Crystal  Case  Functional  Remark  Energy of the heaped or upright form less the flat-lying form [eV]
a 2-atom W cluster on θ-TaN(0001), with a full layer of NH in the places of the next N  unreacted with the surface  RPBE  the same calculation in r2SCAN+rVV10 missed its lab check; rests on an intact structure that is metastable against reacting with the surface; an idealized termination  -0.07
a 2-atom Re cluster on monolayer WSe2  unreacted with the surface  r²SCAN+rVV10  this method missed its lab check; rests on an intact structure that is metastable against reacting with the surface  -0.66
a 5-atom Al cluster on TiN(111), with a full layer of O in the places of the next N  unreacted with the surface  PBEsol  the same calculation in r2SCAN+rVV10 missed its lab check; a larger cell may hold a lower, longer shape; an idealized termination; the flat form isn't level  -0.23
supported W_4 cluster on bare TiC(100)  unreacted on the surface  r²SCAN+rVV10  this method missed its lab check  3.18
6-atom cluster of copper on an α-cristobalite SiO2(101) slab terminated with 4.9 single silanols nm⁻²  unreacted on the surface  r²SCAN+rVV10  this method missed its lab check; the flat form isn't level  -0.37
5-atom Bi cluster on the bare α-Al2O3(0001) surface  unreacted on the surface  PBEsol  the same calculation in r2SCAN+rVV10 missed its lab check; the flat form isn't level  -0.24
Ni_6/(2×2)-O/Ru(0001) (θ_O = 0.25 ML, O at hcp sites)  unreacted on the surface  r²SCAN+rVV10  this method missed its lab check; a larger cell may hold a lower, longer shape; rests on an intact structure that is metastable against reacting with the surface; the program warned about an electronic state; the slab's magnetism may be an artefact  0.77
clean m-HfO2(-111) surface with an adsorbed Mo_6 cluster  unreacted on the surface  HSE06+D3(BJ)//r²SCAN+rVV10  the same calculation in r2SCAN+rVV10 missed its lab check  -0.91
Cu_5 on H-terminated Si(100)-(2×1), one H per dimer atom  unreacted on the surface  PBEsol  the same calculation in r2SCAN+rVV10 missed its lab check; rests on an intact structure that is metastable against reacting with the surface  0.22
Rh cluster of 5 atoms on β-Si3N4(10-10) carrying 4.5 NH2/nm² and 4.5 NH/nm²  unreacted on the surface  rev-vdW-DF2  the same calculation in r2SCAN+rVV10 missed its lab check; may include a change of the surface itself; an atom lies within the surface; the flat form isn't level  -2.25
a 6-atom Mo cluster on monolayer MoSe2  unreacted with the surface  PBEsol  the same calculation in r2SCAN+rVV10 missed its lab check; rests on an intact structure that is metastable against reacting with the surface  -2.49
4-atom Mo cluster on bare C54-TiSi2(001)  unreacted on the surface  RPBE  the same calculation in r2SCAN+rVV10 missed its lab check; rests on an intact structure that is metastable against reacting with the surface; the thin slab distorts; the surface is metastable, as it has a lower form  1.95
Mo5 cluster on defective freestanding 1L-MoS2, with 1 of every 16 top-face S atoms missing  unreacted on the surface  PBEsol  the same calculation in r2SCAN+rVV10 missed its lab check; the flat form isn't level  -1.81
supported Au_2 cluster on bare ZrN(100)  unreacted on the surface  PBEsol  the same calculation in r2SCAN+rVV10 missed its lab check; the program warned about an electronic state  1.19
cluster of 4 Ag atoms on the clean W termination of WC(0001)  unreacted on the surface  r²SCAN+rVV10  this method missed its lab check; a larger cell may hold a lower, longer shape  0.62
a 6-atom Cu cluster on bare CoSi2(111), ending in a Si-Co-Si trilayer  unreacted with the surface  RPBE  the same calculation in r2SCAN+rVV10 missed its lab check  0.63